Simulation summary

When AgRhTe₄ (P2/m) is calculated with AM05, the near-Fermi-level density of states (DOS, window half-width ≈ 0.4 eV) is 0.401 states/eV per atom. We ran HISS on C₆HfTa₂W₃ (P4/mmm) and found that its near-Fermi-level density of states (DOS, window half-width ≈ 0.4 eV) is 0.291 states/eV per atom.